P substituting for S (1-fold site) in BiSbOS2 (space group P4/nmm) (12.5% P) was studied in r2SCAN+D3(BJ) (remark: doubtful), where its cell spin magnetic moment equals 0.250 Bohr magnetons and its maximum site-projected spin moment equals 0.086 Bohr magnetons.
Within DFT-LDA, a (100) film of Ir3Ni (about 8 Å thick, with Pt for the outermost Ir) is found to have a magnetic moment per atom of 0.00 μ_B/atom.
Within r2SCAN meta-GGA, a (100)-oriented surface of Rh3Pt (space group I4/mmm, tetragonal) (film 7.6 angstroms in thickness) is found to have a calculated band gap Eg of 0.00 eV.
Within OFR2, a (110)-oriented surface of SrCa2Ga (space group P4/mmm, tetragonal) (film 7.9 angstroms in thickness) is found to have an electron work function of 2.83 eV.
Within EAM (force field), the (10-10) surface of Ni5Al (space group P-62m) (11.2 Å film) is found to have a specific surface energy of 2.13 J/m².
Within r2SCAN+D3(BJ), a neutral Se vacancy (V_Se) (next to 4 Zn) in ordered Cd0.375Zn0.625S0.625Se0.375 (space group P1, triclinic) (vs. pure elements, 32 atoms/cell) (remark: doubtful: it includes the strain energy of another functional's geometry) is found to have a defect formation energy of 4.31 eV.
Br at the Se position (Br_Se) in ordered Mg0.25Cd0.25Zn0.5Se (space group I-42m, tetragonal) (sublattice concentration 1/16) was studied in r2SCAN meta-GGA, where its calculated largest spacing between adjacent energy levels near the Fermi level equals 1.799 eV and its calculated electronic gap between occupied and empty levels equals 0.000 eV.
Within HSE12s, the (11-20) surface of BaSrPtGe (space group R3m) (11.0 Å film) is found to have an electron work function of 2.79 eV.
A (001)-oriented surface of IrCo2 (space group C2/m, monoclinic) (film 17.5 angstroms in thickness) was studied in DFT (PBEsol), where its density of states within about 0.2 eV of the Fermi energy equals 1.346 states/eV per atom, its spin polarisation of the electronic states near the Fermi level equals -2.35 % and its maximum site-projected spin moment equals 1.767 Bohr magnetons.
Within r2SCAN meta-GGA, Zn at the In position (Zn_In) (site 1 of 4) in ordered In0.8Ga0.2P0.4Sb0.6 (space group P1, triclinic) (sublattice concentration 1/16) (remark: doubtful) is found to have a substitution energy E_sub of 0.38 eV.
Within EAM (force field), a (100)-oriented surface of FePtNi2 (space group I-4m2, tetragonal) (film 7.3 angstroms in thickness) is found to have a specific surface energy of 2.30 J/m².
Within r2SCAN meta-GGA, Sb substituting for Pb in CaPb4S5 (space group I4/m) (1 in 12) is found to have an a-axis length of 9.366 angstrom, a cell parameter along the c axis of 5.918 angstrom, a mean dopant-site bond length (CN = 6) of 2.860 angstrom and a change in average atomic volume of -0.366 %.
UIr2Ge2 (space group P4/nmm, tetragonal) was studied in DFT-LDA (remark: not the ground state), where its magnetic moment per atom equals 0.22 μ_B/atom.
Within DFT (PBEsol), Mg2Au9 (space group C2/m, monoclinic) is found to have a density of states within about 0.4 eV of the Fermi energy of 0.259 states/eV per atom, a Hill-averaged shear modulus GH of 35.48 GPa, a Young's modulus (Voigt–Reuss–Hill average) of 98.48 GPa, a Poisson's ratio (Hill) of 0.388, a polycrystalline longitudinal elastic wave velocity vl of 3.453 km s⁻¹ and an aggregate shear-wave velocity VS of 1.479 km s⁻¹.
Within r2SCAN meta-GGA, a (11-20)-oriented surface of ordered YTe0.5Se0.5 (space group P6_3/mmc, hexagonal) (film 10.2 angstroms in thickness) (remark: doubtful: it includes the strain energy of another functional's geometry) is found to have a specific surface energy of 0.93 J/m².
Within r2SCAN meta-GGA, ordered inverse spinel zinc orthotitanate is found to have a ΔHf of -2.36 eV per atom. Experiment gives it a formation enthalpy of -1649.8 kJ/mol (tetragonal, 298 K).
Within optB88-vdW, a free-standing 2D crystal of LuScS2Br2 (space group Pmm2, orthorhombic) (1L nanosheet) is found to have a calculated band gap Eg of 2.18 eV.
Within DFT-LDA, ordered Mg0.5Cd0.5S0.75Se0.25 (space group Pmmm, orthorhombic) is found to have a density of states within about 0.4 eV of the Fermi energy of 0.143 states/eV per atom, a Hill-averaged shear modulus GH of 45.87 GPa, a Young's modulus (Voigt–Reuss–Hill average) of 116.4 GPa, a largest normal-mode wavenumber at the simulation cell's Brillouin-zone center of 279.9 cm-1, a Poisson's ratio (Hill) of 0.269 and a polycrystalline longitudinal elastic wave velocity vl of 5.452 km s⁻¹.
Zn substituting for Fe (site 2 of 3) in Fe5CoNi4 (space group P4/mmm) (10% Zn) was studied in r2SCAN meta-GGA, where its density of states within about 0.4 eV of the Fermi energy equals 0.630 states/eV per atom, its spin polarisation of the electronic states near the Fermi level equals -56.61 %, its cell spin magnetic moment equals 34.31 Bohr magnetons and its maximum site-projected spin moment equals 2.984 Bohr magnetons.
A (10-10)-oriented surface of HfCrP (space group P-62m, hexagonal) (film 5.7 angstroms in thickness) was studied in PBEsol+DMFT, where its long-time d-shell moment in the paramagnet (maximum over sites) equals 1.991 Bohr magnetons and its highest instantaneous on-site magnetic moment of the d electrons equals 2.737 Bohr magnetons.
A (110)-oriented surface of PdSeI2 (space group P-1, triclinic) (film 10.7 angstroms in thickness) was studied in r2SCAN meta-GGA (remark: doubtful: it includes the strain energy of another functional's geometry), where its specific surface energy equals 0.02 J/m².
Within DFT (PBEsol), a (010)-oriented surface of M'-ytterbium tantalate (film 16.0 angstroms in thickness) is found to have a specific surface energy of 0.76 J/m².
Within HSE06 hybrid DFT, ZrNi2Cu (space group I4/mmm, tetragonal) is found to have a density of states within about 0.2 eV of the Fermi energy of 0.320 states/eV per atom and a ⟨vF⟩ of 5.836 10⁵ m/s.
Mn at the Ta position (Mn_Ta) in M'-yttrium tantalate (sublattice concentration 1/4) was studied in MS0, where its cell spin magnetic moment equals 2 Bohr magnetons and its maximum site-projected spin moment equals 1.747 Bohr magnetons.